First-principles data

According to r²SCAN, Sc3Sb2S [P-3m1] has a scandium 3d occupation number per atom of 1.9, a mean energy of the filled scandium 3d states measured from the Fermi level of -2.77 eV, an antimony 5s occupation number per atom of 1.6, a mean energy of the filled antimony 5s states measured from the Fermi level of -9.73 eV, an antimony 5p occupation number per atom of 4.0 and a mean energy of the filled antimony 5p states measured from the Fermi level of -2.82 eV.